| formula | space group | case | functional | remark | ionization energy [eV] |
|---|---|---|---|---|---|
| BeTlSbCl6 | P3, no. 143 | 2D sheet, layer count 1 | DFT (r2SCAN) | doubtful | 5.03 |
| Li2BaSiTe4 | I-42m | (100) surface, 3.7 Å film | DFT (r2SCAN) | - | 5.50 |
| In2SnSe | I-42d | (110) surface, 4.5 Å film | hybrid DFT (HSE06) | - | 5.09 |
| InAlPSb | P3m1 | (11-20) surface, 4.2 Å film | vdW-DF2 | - | 5.35 |